amorphous SiO2 of ordinary density, built by bond switching, reaction Si-O + NH3 → Si-NH2 + H-O of one molecule with one Si-O bond, at one 1.64 Å bond picked for a low product, with the attacked Si bonded to 4 O, and the leaving O to 2 Si at an angle of 143° to the bond, with the molecule beside it, before it reacts
functional: r²SCAN+rVV10
remark: the glass is a bond-switching model
interatomic distance from the attacked Si center to the leaving-group O: 1.64 Å
internuclear distance r between the attacked silicon and the nitrogen of the attacking molecule: 4.38 Å
distance between the N of the molecule and the transferred H: 1.02 Å
distance of the transferred hydrogen atom from the leaving oxygen atom: 5.67 Å

porous organosilicate glass (SiCOH) with two methyl groups to three Si (modelled as Si27C18O45H54), reaction Si-O + HBr → Si-Br + H-O of one molecule with one Si-O bond, at one 1.64 Å bond picked for a low transition state, with the attacked Si bonded to 3 O and 1 C, and the leaving O to 2 Si at an angle of 128° to the bond, with the molecule beside it, before it reacts
functional: r²SCAN+rVV10
remark: the glass is a bond-switching model
interatomic distance from the attacked Si center to the leaving-group O: 1.65 Å
internuclear distance r between the attacked silicon and the bromine of the attacking molecule: 4.03 Å
distance between the Br of the molecule and the transferred H: 1.44 Å
distance of the transferred hydrogen atom from the leaving oxygen atom: 3.33 Å

amorphous SiO₂ (OH/Si = 1/6, modeled as Si₃₆O₇₅H₆), reaction Si-O + NH3 → Si-NH2 + H-O of one molecule with one Si-O bond, at one 1.62 Å bond picked for a low product, with the attacked Si bonded to 4 O, and the leaving O to 2 Si at an angle of 152° to the bond, at the transition state
functional: r²SCAN+rVV10
remark: the glass is a bond-switching model
interatomic distance from the attacked Si center to the leaving-group O: 2.52 Å
internuclear distance r between the attacked silicon and the nitrogen of the attacking molecule: 1.84 Å
distance between the N of the molecule and the transferred H: 1.03 Å
distance of the transferred hydrogen atom from the leaving oxygen atom: 2.10 Å

bridged organosilica glass (SiCOH) with 25% CH₂ and 75% O bridges (simulated as Si₃₂C₁₆O₄₈H₃₂), reaction Si-O + HF → Si-F + H-O of one molecule with one Si-O bond, at one 1.62 Å bond picked for a low product, with the attacked Si bonded to 4 O, and the leaving O to 2 Si at an angle of 162° to the bond, in the product
functional: r²SCAN+rVV10
remark: the glass is a bond-switching model
interatomic distance from the attacked Si center to the leaving-group O: 2.94 Å
internuclear distance r between the attacked silicon and the fluorine of the attacking molecule: 1.59 Å
distance between the F of the molecule and the transferred H: 3.28 Å
distance of the transferred hydrogen atom from the leaving oxygen atom: 0.97 Å